First-principles data

1. a-Ga-Zn-O (cation ratio Ga:Zn = 1:1), O atom (bonded to 3 Ga; 3.03 Å from the defect) at interstitial H (charge -1; as H on metal; nearest metals Zn at 1.7 Å, Zn at 1.8 Å, Ga at 3.0 Å, Ga at 3.1 Å and Ga at 3.1 Å): r2SCAN (remark: not checked against measurements; a learned potential made the glass; usually not the lowest form at this charge; without the cell's charged background, about 0.2 eV higher per unit of positive charge; with the core hole its sign may differ) O 1s binding energy shift in the initial-state approximation, relative to the O mean in the pristine film 0.45 eV, initial-state ΔBE(O 1s) vs. the same atom without the defect -0.05 eV
2. amorphous multicomponent oxide with In, Ga and Zn cations in a mole ratio of 2:1:3, O atom (bonded to 2 In, 1 Ga and 1 Zn; 3.66 Å from the defect) at interstitial H (charge -1; as H on metal; nearest metals Zn at 1.7 Å, Zn at 1.9 Å, Zn at 2.5 Å, Zn at 2.8 Å and Zn at 3.1 Å): r2SCAN (remark: not checked against measurements; a learned potential made the glass; usually not the lowest form at this charge; includes a lasting rearrangement of the glass; without the cell's charged background, about 0.2 eV higher per unit of positive charge; with the core hole its sign may differ) O 1s binding energy shift in the initial-state approximation, relative to the O mean in the pristine film -0.08 eV, initial-state ΔBE(O 1s) vs. the same atom without the defect -0.13 eV
3. amorphous In-Ga oxide (In:Ga = 1:1), O atom (bonded to 3 Ga; 2.24 Å from the defect) at interstitial H (charge -1; as a hydroxyl; nearest metals Ga at 2.3 Å, Ga at 2.6 Å, In at 2.6 Å, In at 2.9 Å and Ga at 3.1 Å): r2SCAN (remark: not checked against measurements; a learned potential made the glass; metals trap two of the electrons, and in HSE06 such forms are almost never as stable as charge +1; includes a lasting rearrangement of the glass; without the cell's charged background, about 0.2 eV higher per unit of positive charge; with the core hole its sign may differ) O 1s binding energy shift in the initial-state approximation, relative to the O mean in the pristine film 1.30 eV, initial-state ΔBE(O 1s) vs. the same atom without the defect 0.22 eV
4. a-Ga-Zn-O (cation ratio Ga:Zn = 5:1), O atom (bonded to 3 Ga; 3.60 Å from the defect) at an O vacancy with one H 2.1 Å away (charge -1; as H on metal; the missing O was bonded to 3 Ga; the metals nearest to the vacant site are Ga at 1.5 Å, Ga at 1.6 Å, Ga at 2.1 Å, Ga at 3.2 Å and Zn at 3.3 Å): r2SCAN (remark: not checked against measurements; a learned potential made the glass; metals trap two of the electrons; without the cell's charged background, about 0.2 eV higher per unit of positive charge; with the core hole its sign may differ) O 1s binding energy shift in the initial-state approximation, relative to the O mean in the pristine film -0.03 eV, initial-state ΔBE(O 1s) vs. the same atom without the defect 0.11 eV
5. amorphous multicomponent oxide with In, Ga and Zn cations in a mole ratio of 2:3:1, O atom (of a hydroxyl; neighbours In at 2.23 Å (which has 4 O), In at 2.28 Å (6 O), In at 2.40 Å (6 O); H at 0.978 Å; 0.98 Å from the defect) at an O vacancy holding two H (charge +2; as one H on metal and a hydroxyl; the missing O was bonded to 2 In and 1 Ga; nearest metals Ga at 1.8 Å, In at 2.1 Å, In at 2.5 Å, Ga at 2.9 Å and Zn at 3.1 Å): r2SCAN (remark: not checked against measurements; a learned potential made the glass; without the cell's charged background, about 0.2 eV higher per unit of positive charge; with the core hole its sign may differ) O 1s binding energy shift in the initial-state approximation, relative to the O mean in the pristine film 0.98 eV, initial-state ΔBE(O 1s) vs. the same atom without the defect 1.38 eV
6. a-Ga-Zn-O (cation ratio Ga:Zn = 1:2), O atom (bonded to 1 Ga and 3 Zn; 2.83 Å from the defect) at interstitial H (charge -1; as H on metal; nearest metals Zn at 1.6 Å, Zn at 1.6 Å, Ga at 3.0 Å, Zn at 3.5 Å and Zn at 3.6 Å): r2SCAN (remark: not checked against measurements; a learned potential made the glass; usually not the lowest form at this charge; includes a lasting rearrangement of the glass; without the cell's charged background, about 0.2 eV higher per unit of positive charge; with the core hole its sign may differ) O 1s binding energy shift in the initial-state approximation, relative to the O mean in the pristine film -0.47 eV, initial-state ΔBE(O 1s) vs. the same atom without the defect -0.06 eV
7. a-In-Ga-O (cation ratio In:Ga = 1:2), O atom (bonded to 1 In and 2 Ga; 2.50 Å from the defect) at an O vacancy (charge +2; the missing O was bonded to 3 Ga; nearest metals Ga at 1.8 Å, Ga at 2.1 Å, Ga at 2.8 Å, In at 3.1 Å and Ga at 3.5 Å): r2SCAN (remark: not checked against measurements; a learned potential made the glass; without the cell's charged background, about 0.2 eV higher per unit of positive charge; with the core hole its sign may differ) O 1s binding energy shift in the initial-state approximation, relative to the O mean in the pristine film 0.18 eV, initial-state ΔBE(O 1s) vs. the same atom without the defect 0.16 eV
8. amorphous-phase InGaZnO4, O atom (bonded to 1 In, 1 Ga and 1 Zn; 2.32 Å from the defect) at an O vacancy holding one H (charge -1; as H on metal; the missing O was bonded to 1 In, 1 Ga and 1 Zn; nearest metals Zn at 1.7 Å, In at 1.9 Å, Ga at 2.3 Å, Ga at 2.6 Å and Ga at 3.1 Å): r2SCAN (remark: not checked against measurements; a learned potential made the glass; it may ionize in a larger cell; metals trap two of the electrons, and in HSE06 such forms are almost never as stable as charge +1; without the cell's charged background, about 0.2 eV higher per unit of positive charge; with the core hole its sign may differ) O 1s binding energy shift in the initial-state approximation, relative to the O mean in the pristine film 0.00 eV, initial-state ΔBE(O 1s) vs. the same atom without the defect 0.09 eV
9. amorphous In-Ga-Zn oxide (In:Ga:Zn = 3:2:1), O atom (bonded to 2 In and 1 Ga; 3.97 Å from the defect) at interstitial H (charge +1; as a hydroxyl; nearest metals Ga at 2.2 Å, Ga at 2.4 Å, Zn at 2.5 Å, In at 3.0 Å and In at 3.0 Å): r2SCAN (remark: not checked against measurements; a learned potential made the glass; without the cell's charged background, about 0.2 eV higher per unit of positive charge; with the core hole its sign may differ) O 1s binding energy shift in the initial-state approximation, relative to the O mean in the pristine film 0.02 eV, initial-state ΔBE(O 1s) vs. the same atom without the defect 0.06 eV
10. amorphous In-Zn oxide (In:Zn = 2:1), O atom (bonded to 2 In and 2 Zn; 2.62 Å from the defect) at interstitial H (charge -1; as H on metal; nearest metals Zn at 1.9 Å, In at 2.0 Å, Zn at 2.1 Å, Zn at 2.8 Å and In at 3.3 Å): r2SCAN (remark: not checked against measurements; a learned potential made the glass; usually not the lowest form at this charge; without the cell's charged background, about 0.2 eV higher per unit of positive charge; with the core hole its sign may differ) O 1s binding energy shift in the initial-state approximation, relative to the O mean in the pristine film 0.09 eV, initial-state ΔBE(O 1s) vs. the same atom without the defect -0.37 eV
11. amorphous-phase Ga2O3, O atom (bonded to 3 Ga; 1.81 Å from the defect) at interstitial H (charge +1; as a hydroxyl; nearest metals Ga at 2.4 Å, Ga at 2.5 Å, Ga at 2.8 Å, Ga at 3.0 Å and Ga at 3.1 Å): r2SCAN (remark: not checked against measurements; a learned potential made the glass; includes a lasting rearrangement of the glass; without the cell's charged background, about 0.2 eV higher per unit of positive charge; with the core hole its sign may differ) O 1s binding energy shift in the initial-state approximation, relative to the O mean in the pristine film 0.22 eV, initial-state ΔBE(O 1s) vs. the same atom without the defect 0.39 eV
12. a-In-Zn-O (cation ratio In:Zn = 5:1), O atom (bonded to 4 In; 2.50 Å from the defect) at an O vacancy with one H 2.8 Å away (charge -1; as H on metal; the missing O was bonded to 3 In; the metals nearest to the vacant site are In at 1.5 Å, In at 1.9 Å, In at 2.3 Å, In at 2.8 Å and In at 3.4 Å): r2SCAN (remark: not checked against measurements; a learned potential made the glass; metals trap two of the electrons, and in HSE06 such forms are almost never as stable as charge +1; without the cell's charged background, about 0.2 eV higher per unit of positive charge; with the core hole its sign may differ) O 1s binding energy shift in the initial-state approximation, relative to the O mean in the pristine film -0.21 eV, initial-state ΔBE(O 1s) vs. the same atom without the defect -0.29 eV
13. a-In-Ga-O (cation ratio In:Ga = 2:1), O atom (bonded to 2 In and 1 Ga; 3.37 Å from the defect) at an O vacancy holding two H (charge 0; as two H on metals; the missing O was bonded to 2 In and 2 Ga; nearest metals Ga at 2.0 Å, Ga at 2.0 Å, In at 2.6 Å, In at 2.6 Å and Ga at 3.5 Å): r2SCAN (remark: not checked against measurements; a learned potential made the glass; with the core hole its sign may differ) O 1s binding energy shift in the initial-state approximation, relative to the O mean in the pristine film -0.71 eV, initial-state ΔBE(O 1s) vs. the same atom without the defect 0.00 eV
14. amorphous In-Ga-Zn oxide (In:Ga:Zn = 4:1:1), O atom (bonded to 3 In; 3.79 Å from the defect) at an O vacancy holding one H (charge +1; as H on metal; the missing O was bonded to 3 In; nearest metals In at 2.1 Å, In at 2.2 Å, In at 2.9 Å, In at 3.7 Å and In at 3.7 Å): r2SCAN (remark: not checked against measurements; a learned potential made the glass; without the cell's charged background, about 0.2 eV higher per unit of positive charge; with the core hole its sign may differ) O 1s binding energy shift in the initial-state approximation, relative to the O mean in the pristine film -0.02 eV, initial-state ΔBE(O 1s) vs. the same atom without the defect 0.39 eV
15. a-Ga-Zn-O (cation ratio Ga:Zn = 2:1), O atom (neighbours Ga at 1.83 Å (which has 4 O), Ga at 1.85 Å (5 O), Ga at 1.98 Å (4 O); 2.53 Å from the defect) at interstitial H (charge -1; as H on metal; nearest metals Ga at 1.6 Å, Ga at 2.5 Å, Zn at 2.6 Å, Ga at 2.9 Å and Ga at 3.1 Å): r2SCAN (remark: not checked against measurements; a learned potential made the glass; usually not the lowest form at this charge; without the cell's charged background, about 0.2 eV higher per unit of positive charge; with the core hole its sign may differ) O 1s binding energy shift in the initial-state approximation, relative to the O mean in the pristine film -0.21 eV, initial-state ΔBE(O 1s) vs. the same atom without the defect -0.84 eV
16. a-In-Ga-O (cation ratio In:Ga = 1:5), O atom (bonded to 3 Ga; 3.26 Å from the defect) at interstitial H (charge -1; as H on metal; nearest metals Ga at 1.5 Å, In at 2.3 Å, Ga at 2.3 Å, Ga at 3.5 Å and Ga at 3.5 Å): r2SCAN (remark: not checked against measurements; a learned potential made the glass; usually not the lowest form at this charge; includes a lasting rearrangement of the glass; without the cell's charged background, about 0.2 eV higher per unit of positive charge; with the core hole its sign may differ) O 1s binding energy shift in the initial-state approximation, relative to the O mean in the pristine film -0.42 eV, initial-state ΔBE(O 1s) vs. the same atom without the defect -0.33 eV
17. a-In-Zn-O (cation ratio In:Zn = 1:5), O atom (bonded to 4 Zn; 3.44 Å from the defect) at interstitial H (charge -1; as a hydroxyl; nearest metals Zn at 2.5 Å, Zn at 2.5 Å, Zn at 2.6 Å, Zn at 2.7 Å and In at 2.9 Å): r2SCAN (remark: not checked against measurements; a learned potential made the glass; it may ionize in a larger cell; metals trap two of the electrons, and in HSE06 such forms are almost never as stable as charge +1; includes a lasting rearrangement of the glass; without the cell's charged background, about 0.2 eV higher per unit of positive charge; with the core hole its sign may differ) O 1s binding energy shift in the initial-state approximation, relative to the O mean in the pristine film 0.32 eV, initial-state ΔBE(O 1s) vs. the same atom without the defect 0.01 eV
18. a-In-Zn-O (cation ratio In:Zn = 1:3), O atom (bonded to 4 Zn; 3.96 Å from the defect) at interstitial H (charge -1; as a hydroxyl; nearest metals Zn at 2.5 Å, In at 2.5 Å, Zn at 2.6 Å, In at 2.7 Å and Zn at 2.7 Å): r2SCAN (remark: not checked against measurements; a learned potential made the glass; it may ionize in a larger cell; metals trap two of the electrons, and in HSE06 such forms are almost never as stable as charge +1; without the cell's charged background, about 0.2 eV higher per unit of positive charge; with the core hole its sign may differ) O 1s binding energy shift in the initial-state approximation, relative to the O mean in the pristine film 0.09 eV, initial-state ΔBE(O 1s) vs. the same atom without the defect -0.03 eV
19. a-Ga-Zn-O (cation ratio Ga:Zn = 1:5), O atom (bonded to 4 Zn; 2.86 Å from the defect) at interstitial H (charge -1; as H on metal; nearest metals Zn at 1.7 Å, Zn at 1.8 Å, Zn at 2.8 Å, Zn at 3.3 Å and Zn at 3.4 Å): r2SCAN (remark: not checked against measurements; a learned potential made the glass; usually not the lowest form at this charge; without the cell's charged background, about 0.2 eV higher per unit of positive charge; with the core hole its sign may differ) O 1s binding energy shift in the initial-state approximation, relative to the O mean in the pristine film -0.28 eV, initial-state ΔBE(O 1s) vs. the same atom without the defect -0.31 eV
20. amorphous multicomponent oxide with In, Ga and Zn cations in a mole ratio of 2:1:2, O atom (of a hydroxyl; neighbours Zn at 2.07 Å (which has 4 O), In at 2.13 Å (6 O), In at 2.19 Å (5 O); H at 0.998 Å; 1.0 Å from the defect) at interstitial H (charge +1; as a hydroxyl; nearest metals Zn at 2.4 Å, Zn at 2.4 Å, In at 2.5 Å, In at 2.6 Å and Ga at 2.7 Å): r2SCAN (remark: not checked against measurements; a learned potential made the glass; without the cell's charged background, about 0.2 eV higher per unit of positive charge; with the core hole its sign may differ) O 1s binding energy shift in the initial-state approximation, relative to the O mean in the pristine film 0.97 eV, initial-state ΔBE(O 1s) vs. the same atom without the defect 1.71 eV
21. a-In-Zn-O (cation ratio In:Zn = 1:2), O atom (bonded to 2 In and 2 Zn; 3.42 Å from the defect) at an O vacancy holding one H (charge -1; as H on metal; the missing O was bonded to 2 In and 2 Zn; nearest metals Zn at 1.9 Å, In at 2.1 Å, In at 2.3 Å, Zn at 2.7 Å and Zn at 3.2 Å): r2SCAN (remark: not checked against measurements; a learned potential made the glass; it may ionize in a larger cell; metals trap two of the electrons, and in HSE06 such forms are almost never as stable as charge +1; without the cell's charged background, about 0.2 eV higher per unit of positive charge; with the core hole its sign may differ) O 1s binding energy shift in the initial-state approximation, relative to the O mean in the pristine film -0.10 eV, initial-state ΔBE(O 1s) vs. the same atom without the defect -0.10 eV
22. amorphous multicomponent oxide with In, Ga and Zn cations in a mole ratio of 1:2:1, O atom (bonded to 1 In, 1 Ga and 1 Zn; 1.65 Å from the defect) at interstitial H (charge +1; as a hydroxyl; nearest metals Ga at 2.4 Å, Ga at 2.4 Å, Zn at 2.6 Å, Zn at 2.7 Å and In at 2.8 Å): r2SCAN (remark: not checked against measurements; a learned potential made the glass; without the cell's charged background, about 0.2 eV higher per unit of positive charge; with the core hole its sign may differ) O 1s binding energy shift in the initial-state approximation, relative to the O mean in the pristine film 0.12 eV, initial-state ΔBE(O 1s) vs. the same atom without the defect 0.46 eV
23. amorphous multicomponent oxide with In, Ga and Zn cations in a mole ratio of 5:1:6, O atom (bonded to 3 In and 1 Zn; 3.41 Å from the defect) at interstitial H (charge -1; as H on metal; nearest metals In at 1.8 Å, In at 1.9 Å, In at 2.8 Å, Ga at 3.1 Å and In at 3.5 Å): r2SCAN (remark: not checked against measurements; a learned potential made the glass; usually not the lowest form at this charge; includes a lasting rearrangement of the glass; without the cell's charged background, about 0.2 eV higher per unit of positive charge; with the core hole its sign may differ) O 1s binding energy shift in the initial-state approximation, relative to the O mean in the pristine film -0.41 eV, initial-state ΔBE(O 1s) vs. the same atom without the defect -0.15 eV
24. amorphous multicomponent oxide with In, Ga and Zn cations in a mole ratio of 1:4:1, O atom (bonded to 3 Ga; 2.66 Å from the defect) at an O vacancy (charge 0; the missing O was bonded to 3 Ga; nearest metals Ga at 1.4 Å, Ga at 1.7 Å, Ga at 2.0 Å, Ga at 3.3 Å and Ga at 3.7 Å): r2SCAN (remark: not checked against measurements; a learned potential made the glass; includes a lasting rearrangement of the glass; with the core hole its sign may differ) O 1s binding energy shift in the initial-state approximation, relative to the O mean in the pristine film 0.41 eV, initial-state ΔBE(O 1s) vs. the same atom without the defect 0.76 eV